Computed values

compound  symmetry  theory  remark  formation energy [eV per atom]
Ge5Si5C2  Cm  MS-PBEl  doubtful: it includes the strain energy of another functional's geometry  0.36